Y3Pt2 (R-3): calculated and measured properties

Band gap: expt.: 0 eV (a metal, no gap) | calculated: r²SCAN+rVV10 0.00 eV; DFT (r2SCAN) 0.00 eV